Formula & Space group & Method & Remark & Total magnetic moment per atom [μB per atom] \\
\hline
radium barium zirconium oxide (Ra$_{2}$BaZrO$_{5}$) & Ima2 & r2SCAN & - & 0.00 \\
potassium yttrium copper sulfide (K$_{4}$Y$_{3}$Cu$_{3}$S$_{8}$) & C2/m & r2SCAN & - & 0.00 \\
beta-SrBr2 & Fm-3m & r2SCAN+rVV10 & - & 0.00 \\
ordered Ni$_{2}$Ge$_{0.5}$Si$_{0.5}$ & Pnma & r2SCAN & - & 0.00 \\
strontium iron titanium oxide (Sr$_{2}$FeTiO$_{6}$) & Fm-3m & r2SCAN+U & - & 0.00 \\
ZrAu$_{2}$ intermetallic & I4/mmm & r2SCAN & the magnetic order is undecided & 0.00 \\
yttrium copper selenide (YCuSe$_{2}$) & P3m1 & r2SCAN & - & 0.00 \\
CoCu$_{2}$Al$_{7}$ intermetallic & P4/mnc & r2SCAN & - & 0.00 \\
thallium silver tantalum telluride (Tl$_{2}$AgTaTe$_{4}$) & I-42m & r2SCAN+rVV10 & - & 0.00 \\
hafnium molybdenum carbide (Hf$_{2}$Mo$_{3}$C$_{4}$) & C2/m & PBEsol & - & 0.00 \\
BiO$_{4}$P & I4$_{1}$/a & r2SCAN & - & 0.00 \\
ZrNi4P2 & P42/mnm & r2SCAN & - & 0.00 \\
GdY2Hg3 & P4/mmm & r2SCAN & the magnetic order is undecided & 1.30 \\
Ac$_{3}$IrIn intermetallic & Pm-3m & r2SCAN+rVV10 & - & 0.00 \\
rhombohedral Br$_{3}$CsGe & R3m & r2SCAN+rVV10 & - & 0.00 \\
IrPdCu$_{6}$ intermetallic & Fm-3m & r2SCAN & - & 0.00 \\